Simulation summary

* hydroxylated α-Al₂O₃(0001) (15.3 bridging OH nm⁻²), reaction O-H* + TiBr4 → O-TiBr3* + HBr (first ligand exchange), 1.37 nm² supercell: transition-state theory on r²SCAN+rVV10 (remark: this method missed its lab check on barriers) log10 of the pseudo-first-order rate constant (s⁻¹) for reaction of a free site with the gas at 1 Torr and 300 °C 2.2, log10 of the pseudo-first-order rate constant (s⁻¹) for reaction of a free site with the gas at 1 Torr and 400 °C 2.0, base-10 logarithm of the forward reaction rate constant (s⁻¹) from the adsorbed complex at 100 °C 2.3, base-10 logarithm of the forward reaction rate constant (s⁻¹) from the adsorbed complex at 200 °C 4.7, base-10 logarithm of the forward reaction rate constant (s⁻¹) from the adsorbed complex at 300 °C 6.2, base-10 logarithm of the forward reaction rate constant (s⁻¹) from the adsorbed complex at 400 °C 7.3
* α-cristobalite SiO₂(101) terminated by 4.9 non-geminal single silanol groups per nm², reaction O-VO(OiPr)2* + H → O-VO(OiPr)* + iPrOH (ligand's removal by a hydrogen atom; following O-H* + VO(OiPr)3 → O-VO(OiPr)2* + iPrOH; the grafted V is bonded to one O of the surface), 1.63 nm² surface cell: transition-state theory on rev-vdW-DF2//r²SCAN+rVV10 (remark: not checked against measurements) log10 of the gas-surface reaction rate in s⁻¹ per free site at a reactant gas pressure of 1 Torr and 100 °C 4.2, log10 of the gas-surface reaction rate in s⁻¹ per free site at a reactant gas pressure of 1 Torr and 200 °C 4.4, log10 of the gas-surface reaction rate in s⁻¹ per free site at a reactant gas pressure of 1 Torr and 300 °C 4.6, log10 of the gas-surface reaction rate in s⁻¹ per free site at a reactant gas pressure of 1 Torr and 400 °C 4.7